KV$_2$Br$_6$ (space group P$\bar{3}$1m) by r²SCAN → formation energy per atom -1.5 eV atom⁻¹
MoIr$_2$Co (space group Ama2) by PBEsol → DOS within ~0.4 eV of E$_F$ 0.795 states/eV per atom
UReB$_4$(010) surface (space group Cmmm), 13.9 Å thick layer by HSEsol → calculated energy gap 0.0 eV
KH$_3$O$_2$ (space group P2$_1$/c), neutral H-site vacancy (V$_{\mathrm{H}}$) (site 1 of 3), supercell of 24 atoms by HSE06 → calculated widest DOS gap near the Fermi level E$_F$ 3.313 eV, calculated HOMO-LUMO energy gap ΔE$_{HL}$ 3.313 eV, net μ$_{spin}$ per cell 1 μB, largest local spin magnetic moment μ$_{spin}$ 0.290 μB
Pt$_2$AgSn$_4$ (space group R$\bar{3}$m), Sb atom occupying a Sn lattice site (Sb$_{\mathrm{Sn}}$) (4-fold site), site fraction 1/16 by LDA (remark: doubtful: it includes the strain energy of another functional's geometry) → energy of substitution 0.4 eV
CaZn$_2$GaSi(100) surface (space group I$\bar{4}$m2), 6.0 Å thick layer by LDA (remark: doubtful: it includes the strain energy of another functional's geometry) → surface formation energy 1.1 J/m²
ordered SrZnIn$_{2.5}$Ga$_{0.5}$ (space group Amm2) by r2SCAN+SOC → V/N 25 Å^3/atom
CaPdAgSi$_2$ (space group I$\bar{4}$m2) by r2SCAN+D3(BJ) → calculated energy gap 0.0 eV